{"formula": "Mg₂NF(001) [I4₁/amd]/Cu₂O(110) [Pn-3m]", "xc": "r2SCAN+rVV10 with HSE06 band edges", "ΔE_v (film relative to the substrate) [eV]": -0.739, "ΔE_c (film relative to the substrate) [eV]": 0.982}
{"formula": "Immm Na2PtO2(001) on R-3m Bi2GeTe4(0001)", "xc": "r2SCAN+rVV10 with HSE06 band edges", "ΔE_v (film relative to the substrate) [eV]": 0.202, "ΔE_c (film relative to the substrate) [eV]": 3.05}
{"formula": "BaO(100) [Fm-3m]/KMgF₃(100) [Pm-3m]", "xc": "r2SCAN+rVV10 with HSE06 band edges", "ΔE_v (film relative to the substrate) [eV]": 3.99, "ΔE_c (film relative to the substrate) [eV]": -2.58}
{"formula": "F-43m GaP(110) on R-3m RbSmO2(10-14)", "xc": "r2SCAN+rVV10 with HSE06 band edges", "remark": "4f levels left out", "ΔE_v (film relative to the substrate) [eV]": 1.09, "ΔE_c (film relative to the substrate) [eV]": -1.58}
{"formula": "SmSF(001) [P4/nmm]/AlP(100) [F-43m]", "xc": "r2SCAN+rVV10 with HSE06 band edges", "remark": "4f levels left out", "ΔE_v (film relative to the substrate) [eV]": -1.57, "ΔE_c (film relative to the substrate) [eV]": -1.80}
{"formula": "Pnnm CaCl2(010) on R-3c Al2O3(0001)", "xc": "r2SCAN+rVV10 with HSE06 band edges", "ΔE_v (film relative to the substrate) [eV]": 0.517, "ΔE_c (film relative to the substrate) [eV]": -0.634}
{"formula": "LaCuO₂(01-12) [R-3m]/AgScSe₂(10-12) [P-3m1]", "xc": "r2SCAN+rVV10 with HSE06 band edges", "ΔE_v (film relative to the substrate) [eV]": -1.59, "ΔE_c (film relative to the substrate) [eV]": 0.875}
{"formula": "RbF(100) [Fm-3m]/Si(100) [Fd-3m]", "xc": "r2SCAN+rVV10 with HSE06 band edges", "ΔE_v (film relative to the substrate) [eV]": -5.63, "ΔE_c (film relative to the substrate) [eV]": 0.998}
{"formula": "LiTa₃O₈(010) [C2/c]/BaS₃(001) [P-42₁m]", "xc": "r2SCAN+rVV10 with HSE06 band edges", "ΔE_v (film relative to the substrate) [eV]": -2.22, "ΔE_c (film relative to the substrate) [eV]": 0.230}
{"formula": "Ba₂CaWO₆(101) [I4/m]/4H SiC(10-10)", "xc": "r2SCAN+rVV10 with HSE06 band edges", "ΔE_v (film relative to the substrate) [eV]": -1.73, "ΔE_c (film relative to the substrate) [eV]": -0.630}
{"formula": "MgO(100) [Fm-3m]/HfPdSn(100) [F-43m]", "xc": "r2SCAN+rVV10 with HSE06 band edges", "ΔE_v (film relative to the substrate) [eV]": -2.89, "ΔE_c (film relative to the substrate) [eV]": 3.22}
{"formula": "CuFeO₂(01-12) [R-3m]/ZnIn₂Se₄(100) [I-4]", "xc": "r2SCAN+rVV10 with HSE06 band edges", "ΔE_v (film relative to the substrate) [eV]": 0.616, "ΔE_c (film relative to the substrate) [eV]": 0.515}